PBEsol predicts that BaPbCr2O8 (space group I-4) has a mean electron effective mass of 1.71 m_e.